VMnCsF6 [P-31m] | SevenNet-0 (machine-learned potential) | shear modulus (Hill average): 11.97 GPa | Young's modulus (Hill average): 31.63 GPa | highest zone-centre vibration of the computed cell: 421.4 cm⁻¹ | energy relative to the P312 order: 59.73 meV/atom | Poisson's ratio (Hill average): 0.321 | longitudinal speed of sound in a polycrystal: 3.769 km/s
Sn4CdSe5 [I4/mmm] | PET-OMat-S (machine-learned potential) | shear modulus (Hill average): 19.14 GPa | Young's modulus (Hill average): 50.15 GPa | elastic constant C11: 71.82 GPa | elastic constant C12: 44.39 GPa | elastic constant C13: 14.00 GPa | elastic constant C33: 107.5 GPa
BaSrHgSi [F-43m] | DFT (PBEsol) | shear modulus (Hill average): 21.88 GPa | Young's modulus (Hill average): 54.59 GPa | elastic constant C11: 61.29 GPa | elastic constant C12: 23.39 GPa | elastic constant C44: 24.09 GPa | Poisson's ratio (Hill average): 0.247
In2B2Al3P7 [R3m] | GFN1-xTB (tight binding) | shear modulus (Hill average): 30.31 GPa | Young's modulus (Hill average): 81.25 GPa | elastic constant C11: 116.8 GPa | elastic constant C12: 68.27 GPa | elastic constant C13: 56.47 GPa | elastic constant C33: 172.9 GPa
Ca3BaTe4 [Cmmm] | BLYP | shear modulus (Hill average): 22.70 GPa | Young's modulus (Hill average): 56.51 GPa | Poisson's ratio (Hill average): 0.245 | longitudinal speed of sound in a polycrystal: 3.953 km/s | transverse speed of sound in a polycrystal: 2.298 km/s
Hg3MgS2Se2 [Fmm2] | PET-OMAD-S (machine-learned potential) | shear modulus (Hill average): 14.35 GPa | Young's modulus (Hill average): 39.46 GPa | Poisson's ratio (Hill average): 0.376 | longitudinal speed of sound in a polycrystal: 3.276 km/s | transverse speed of sound in a polycrystal: 1.462 km/s | elastic Debye temperature: 165.3 K
Ge9Si [I-4] | GFN1-xTB (tight binding) | shear modulus (Hill average): 34.13 GPa | Young's modulus (Hill average): 87.78 GPa | elastic constant C11: 109.0 GPa | elastic constant C12: 45.63 GPa | elastic constant C13: 50.35 GPa
Zn4CdMgTe6 [P3m1] | PET-OMat-S+D3(BJ) (machine-learned potential) | shear modulus (Hill average): 17.03 GPa | Young's modulus (Hill average): 45.19 GPa | elastic constant C11: 66.23 GPa | elastic constant C12: 34.58 GPa | elastic constant C13: 25.41 GPa | elastic constant C33: 88.65 GPa